First-principles data

## tetragonal AgMg2GaS4 [I-42m, #121]
DFT-r2SCAN results
rms displacement at 298 K (Ag, c): 0.174 Å
rms displacement at 298 K (Ag, perpendicular to c): 0.148 Å
rms displacement at 298 K (Mg, c): 0.118 Å
rms displacement at 298 K (Mg, perpendicular to c): 0.113 Å
rms displacement at 298 K (Ga, c): 0.099 Å
rms displacement at 298 K (Ga, perpendicular to c): 0.101 Å